K2MgCdAs2 in P-4m2 was studied in PBEsol+D3(BJ), where its formation energy equals -0.64 eV/atom. Within BEEF-vdW, BaLa3 in P4/mmm (remark: without LO-TO splitting) is found to have a highest zone-center phonon of 105 cm-1. Within r2SCAN+rVV10, Cr$_2$Ta$_2$C$_3$ in C2/m is found to have a formation energy of -0.43 eV/atom. Nb$_6$CN$_5$ in P$\bar{3}$m1 was studied in PBEsol, where its theoretical band gap equals 0.00 eV.